Simulation summary

Task: estimate the DFT (LDA) result for a sheet of Ga2TeSe (remark: doubtful).
Answer: EA 3.90 eV

Q: What does rev-vdW-DF2 give for a sheet of SnPtS2Se2 [C2/m] (1 layer)?
A: The EA is 4.93 eV.